First-principles data

| formula | space group | case | theory | work function [eV] |
|---|---|---|---|---|
| (101)-oriented marcasite-type RuN2 surface | - | - | DFT-r2SCAN | 3.90 |
| (112)-oriented TaNi2Pt surface | I4/mmm, No. 139 | spin polarisation off | DFT-r2SCAN | 5.01 |
| V3Ge2C2 | R-3m | (0001) surface | DFT-r2SCAN | 5.50 |
| Ta5CN4 | Amm2 | (010) surface | DFT-r2SCAN | 4.60 |
| Bi2Se | P-3m1 | (0001) surface | DFT-PBEsol | 4.99 |
| (021)-oriented LaPtGa2 surface | Cmcm, No. 63 | - | DFT-r2SCAN | 3.28 |
| (0001)-oriented Hf4GaSn2N2 surface | P-6m2, No. 187 | - | DFT-r2SCAN | 4.98 |
| (0001)-oriented Rh2CuGa4 surface | R-3m, No. 166 | - | DFT-r2SCAN | 4.10 |
| (331)-oriented C15 GdAl2 surface | - | - | DFT-r2SCAN | 3.39 |
| (310)-oriented TmRu surface | Pm-3m, No. 221 | - | DFT-r2SCAN | 3.44 |
| (101)-oriented Zr3WRe5 surface | Cmcm, No. 63 | - | DFT-r2SCAN | 4.21 |
| (011)-oriented Mn5Sc3Ti4O16 surface | P2/m, No. 10 | - | DFT-r2SCAN | 3.53 |